## 3C-silicon carbide in F-43m, substitutional yttrium on the carbon site (Y_{C}), defect charge +3, Y in a relaxed off-site position, scattering by free carriers excluded
PBEsol (partly with r2SCAN force constants) + T-matrix and Boltzmann transport results
remark: the same calculation in r2SCAN missed its lab check on dopants that give free carriers; the defect's scattering is probably a little low; may not be converged in the phonon mesh; rough, as it's largely extrapolated to long waves; from a small supercell, whose images affect the defect strongly
κL at 300 K with 1 × 10²¹ defects/cm³: 44.3 W/mK